* PtS2, sheet, two monolayers in the same orientation, sulfur above sulfur: HSE06@PBE calculated electronic band gap 2.13 eV
* PtSSe, sheet, two monolayers in the same orientation, sulfur above sulfur: HSE06 hybrid DFT (remark: doubtful) EA 4.14 eV